Simulation summary

- amorphous Si3N4 surface with 4.3 NH2 nm⁻² and 4.3 NH nm⁻², reaction [C5H7O2]* + HfCl4 → Cl* + [C5H7O2]HfCl3 at a full inhibitor layer of acetylacetone (enol) (bound by Hacac + NH2* → C5H7O2* + NH3; 3.4 per nm²), simulation cell cross-section 1.16 nm²: HSE06-D3(BJ)//r2SCAN+rVV10 (remark: not checked against measurements; its edge-sharing tetrahedra may be unusually reactive; one patch of a glass that a learned potential made; the slab has a lower form) ΔE‡ relative to the separated reactants 1.83 eV, activation energy Ea referenced to the adsorbed state 3.31 eV, reaction energy to the adsorbed products, relative to the separated reactants -1.84 eV, net reaction energy with reactants and products at infinite separation -0.50 eV